Computed values

[PBEsol on rescaled r²SCAN geometries] single N atom inserted into amorphous Al60Ti40, ensemble average over cells, no zero-point contribution (remark: not checked against measurements; for H in metallic glasses such barriers are mostly above the measured ones; a learned potential made the glass): activation energy for permeation per atom relative to N2 gas = -1.11 eV, diffusion activation energy = 2.00 eV